Simulation summary

Within GGA-PBEsol, Sr3HfZr2O9 (P4/mmm) (+2% uniaxial strain along [001]) is found to have a volume of 14.2 Å^3/atom.

Within GGA-PBE, MgCuO2 (P-6m2, #187) is found to have an enthalpy of formation of -1.60 eV atom⁻¹.